ordered W0.5Mo0.5STe (space group P2/m, No. 10)
functional: PET-OMAD-S+D3(BJ) (machine-learned potential)
lowest optical phonon at the zone centre (negative if imaginary): 32.92 cm⁻¹

NaCl-type ScSe, Lu at the Sc position (Lu_Sc), sublattice concentration 1/16
functional: DFT-r2SCAN
substitution energy: 0.08 eV